In substituting for Sn (site 1 of 4) in Sn4GeSi3 [R3m] (1 in 16) was studied in rMS-RPBEl, where its mean density of states in a window of roughly ±0.4 eV centred on E_F equals 0.197 states/eV per atom.